Simulation summary

R-niobium(V) oxide, ε = -3% along [001], all other strain components zero; HISS; calculated E_g 4.23 eV [measured: unstrained Nb2O5 (U3O8 type): band gap 3.3 eV]
K4CuP2S8 (P-1); MACE-MPA-0+D3(BJ) (machine-learned potential); lowest zone-center optical phonon frequency (negative if imaginary) 40.54 cm^-1
MgSi2O5 (Cmcm, No. 63); r²SCAN+rVV10; E_form -2.87 eV atom⁻¹
Zn2CdMgS4 (R3m, No. 160); SevenNet-l3i5 (machine-learned potential); lowest zone-center optical phonon frequency (negative if imaginary) 41.87 cm^-1
GaCuZr (P-6m2, No. 187); rev-vdW-DF2; E_form -0.47 eV atom⁻¹
K3H2F (P-3m1, No. 164); r²SCAN; electron band mass 0.57 m0
W3MoV6 (Amm2, No. 38); GGA-PBEsol; atomic volume 13.9 Å³/atom
Al3GaN4 (C2/m, No. 12); r²SCAN (remark: without LO-TO splitting); highest Γ-point phonon frequency 751 cm^-1